compound  space group  theory  Rh 4d partial density of states at the Fermi level per eV per Rh atom  Hf 5d partial density of states at the Fermi level per eV per Hf atom  Ga 4s partial density of states at the Fermi level per eV per Ga atom  Ga 4p partial density of states at the Fermi level per eV per Ga atom
Rh$_2$HfGa  I4/mmm, tetragonal  r2SCAN  0.20  0.25  0.014  0.19